DFT results

Task: estimate the r2SCAN result for Y migration by the vacancy mechanism in V2N in P-31m (on V's site, paired with a vacancy of V).
Answer: yttrium Bader net charge in the minimum-energy state 1.53 e, μ(Y) in the lowest-energy state 0 Bohr magnetons, relaxation volume in the lowest-energy state 3.0 Å^3, nearest yttrium-nitrogen separation in the lowest-energy state 2.43 Å and nearest yttrium-vanadium separation in the lowest-energy state 2.62 Å

Task: estimate the r2SCAN result for Ge on Y's site next to Si on Y's site in cubic Y2O3 in Ia-3 (charge +2, on the Y site with 6 O at 2.25 to 2.33 Å).
Answer: q_Bader(Y) for one atom 3.3 Å from the defect center 2.22 e, q_Bader(O) for one atom 3.4 Å from the defect center -1.42 e, q_Bader(O) for one atom 3.5 Å from the defect center -1.59 e, q_Bader(O) for one atom 3.6 Å from the defect center -1.41 e, q_Bader(O) for one atom 4.6 Å from the defect center -1.42 e and q_Bader(Y) for one atom 4.7 Å from the defect center 2.21 e

Q: What does r²SCAN+rVV10 give for isolated Y atom on defective free-standing ML InSe (one V_Se, upper face) (adsorption minimum, atom coming from beneath the sheet)?
A: The net Bader charge of Y is 1.44 e, the Hirshfeld moment on Y is 0.73 Bohr magnetons, the spin moment of the whole cell (N↑ − N↓) is 1 Bohr magnetons and the nearest-neighbor Y–Se distance is 2.69 Å.

Task: estimate the r2SCAN result for Y on La's site next to interstitial O in hexagonal La2O3 in P-3m1 (charge -2, on the O site with 4 La at 2.37 to 2.45 Å, atom: Y with 5 O at 2.21 to 2.33 Å, part of the defect).
Answer: ground-state Bader charge of Y 2.17 e

Task: estimate the r2SCAN result for an excess Y atom in non-crystalline Ta2O5 (net charge +3, mean of the cells) (remark: a learned potential made the glass).
Answer: Q_Bader(Y) at the saddle point of the migration path 2.25 e, total magnetization at the diffusion saddle point 0.0 Bohr magnetons, nearest-neighbor distance of Y at the transition state of migration 2.12 Å and strain energy of the amorphous host at the migration saddle point 4.81 eV

Q: What does r2SCAN give for an extra Y atom in amorphous MoN (relaxed from the largest voids, mean over sites) (remark: a learned potential made the glass)?
A: The q_Bader(Y) at the energy minimum is 1.93 e, the Bader volume of Y at its equilibrium site is 12.2 Å^3, the local magnetic moment of Y in the relaxed position is 0 Bohr magnetons and the nearest-neighbour distance from Y at its equilibrium position is 2.25 Å.

Task: estimate the r2SCAN result for an extra Y atom in amorphous SiOCN with 11% H (charge 0, mean over cells' lowest sites) (remark: the glass is a bond-switching model; charge or spin leaves the guest in some cells).
Answer: net Bader charge of Y 2.06 e and spin moment of the whole cell (N↑ − N↓) 1 Bohr magnetons

Q: What does r2SCAN give for the Si_Al-Y_Al associate in aluminum nitride (charge +1, atom: Y with 5 N at 2.15 to 2.88 Å, part of the defect)?
A: The ground-state Bader charge of Y is 1.96 e.

Q: What does r2SCAN give for the O_F-Y_Ca associate in fluorite calcium fluoride (charge 0, atom: Y with 1 O at 2.09 Å and 7 F at 2.31 to 2.46 Å, part of the defect)?
A: The ground-state Bader charge of Y is 2.33 e.

Task: estimate the r2SCAN result for an excess Y atom in non-crystalline Ta50C25N25 (largest-void insertion with ionic relaxation, mean of the per-site values) (remark: a learned potential made the glass).
Answer: Bader effective charge of Y at the easiest hop's saddle, positive for electron loss 1.59 e, VB(Y) at the TS of the lowest-Ea hop 13.8 Å^3, local moment on the Y atom at the top of the lowest migration barrier 0 Bohr magnetons and d_min(Y–X), X = any atom, at the lowest-energy-barrier saddle point 2.24 Å

Task: estimate the r2SCAN result for vacancy-mediated Y diffusion in rhodium aluminide in Pm-3m, no. 221 (on the Rh sublattice, in a pair with one Rh vacancy).
Answer: Bader charge on Y at the saddle point 1.32 e, local magnetic moment on Y in the transition state 0 Bohr magnetons, relaxation volume ΔV_rel at the transition state 19.5 Å^3, shortest Y–Al separation in the transition-state geometry 2.76 Å and shortest Y–Rh separation in the transition-state geometry 2.93 Å